DFT results

ordered PbZr₀.₅Ti₀.₅O₃ (P4/mmm) by HSEsol (remark: doubtful: the step to a band edge, which was taken from another method's bands, may not hold here) → calculated lowest direct bandgap 3.541 eV
In₃BP₄ (P4̄3m) by LDA → electron effective mass 0.28 m_0
ordered Al₀.₅In₀.₅BSb₂ (P4̄m2), +2% biaxial strain in the (110) plane by revPBE → density of states within about 0.4 eV of the Fermi energy 0.123 states/eV per atom
1T-SnSe2 (P-3m1), +2.25% shear strain between [11-20] and [1-100] by PBE+D3(BJ) → ΔE vs. the undeformed cell 1.514 meV atom⁻¹, σ_shear 0.850 GPa
RbDyCoO₃ (C2/m) by PBE+U → formation energy from the elements -2.38 eV per atom
InAsSTe₂, two-dimensional structure by PBE (remark: doubtful) → E_vac − EF 5.67 eV
Zn2SSe (P-4m2), -2.4% biaxial strain in the (001) plane by PBEsol → ΔE vs. the undeformed cell 6.976 meV atom⁻¹, mean biaxial stress (tension positive) -2.206 GPa
ScBa₂TaO₆ (P4/mmm) by LDA → electron effective mass 0.54 m_0
PdNi3GeSi3 (Pm) by r2SCAN → volume per atom 13.0 A^3/atom
La₂BiInO₆ (P6̄m2) by HSE06@PBE → calculated VBM–CBM gap 2.10 eV
TaTi₃Si₄ (Pmmm), +3% uniaxial strain along [100] by revPBE+SOC → density of states within about 0.2 eV of the Fermi energy 0.605 states/eV per atom
CuMnSb (I4̄m2), +2% biaxial strain in the (001) plane by PBE → net spin moment 0.00 Bohr magnetons per atom